DFT results

tetragonal Au2NbTa2 (I4/mmm, tetragonal) by r²SCAN → V/N 18 Å3/atom
orthorhombic MgS3Zn2 (Cmc21, orthorhombic) by G₀W₀@r²SCAN (with r²SCAN's spin-orbit coupling added) → calculated min. direct gap (G0W0, incl. SOC) 4.33 eV, smallest vertical gap minus band gap by single-shot GW including spin-orbit effects 0.00 eV
Pd13S2 (P-1), (001) surface by the study of adsorption in HSE06+D4 (starting from r²SCAN's structures) → adsorption energy ΔE_H calculated with HSE06+D4 -0.80 eV, adsorption energy ΔE_S calculated with HSE06+D4 -1.73 eV, ΔE_H* − ΔE_S* at the HSE06-D4 level 0.93 eV
monoclinic AgCd8Sb15 (C2, monoclinic) by r²SCAN+rVV10 → V/N 31 Å3/atom
orthorhombic Ag4BaGa2(150) surface (Cmmm, orthorhombic) by r²SCAN → γ_surf 0.8 J/m²
tetragonal GaN4PZn2 (I-4, tetragonal), substitutional Li impurity at the Zn site by the study of a defect (r²SCAN, along one configuration coordinate) → defect electron-phonon coupling strength (Huang-Rhys S) 9.0, room-temperature spectral width of the acceptor emission 0.55 eV
orthorhombic As6Ca5Ga2 (Pbam, orthorhombic) by r²SCAN → formation energy per atom -1.1 eV/atom
tetragonal BiCe4Ge2 (I-42d, tetragonal) by r²SCAN+rVV10 → magnetic moment 0.7 μB per atom
trigonal Ga3O14Si2Sr3Ta (P321, trigonal), start: r²SCAN by GW (G₀W₀@r²SCAN) → calculated band gap 6.7 eV
orthorhombic CdCrO4 (Cmcm, orthorhombic) by r²SCAN → formation energy per atom -1.7 eV/atom
tetragonal Co2IrSc5(112) surface (I4/mcm, tetragonal) by r²SCAN → γ_surf 1.5 J/m²
monoclinic AlGaTe3(010) surface (Cc, monoclinic) by r²SCAN+rVV10 → ionization potential (IP) 5.2 eV